Task: estimate the r²SCAN result for YLuO3 [No. 194].
Answer: formation energy from the elements -3.79 eV atom⁻¹

Q: What does derived from AMSET without the carriers' screening of phonons (r2SCAN's bands fitted to HSE06's, with spin-orbit coupling), and from the phonons' Boltzmann equation (r2SCAN) give for monoclinic BiSrO3?
A: The ZT_max (n-type, T = 600 K, κ_ph scaled from 300 K) is 0.183.